Ir1 Y3 [Cmcm], pressure: 2 GPa by TM -> DOS within ~0.2 eV of EF 1.123 states/eV per atom